* Ge substituting for Al at the Σ3 (111)[1-10] symmetric tilt grain boundary in CsCl-type NiAl, substituting on the most compressed Al site, one solute atom per 0.57 nm²: DFT (r2SCAN) (remark: not checked against measurements) ΔE$_{seg}$ from a substitutional site in bulk NiAl (negative = attractive) -0.17 eV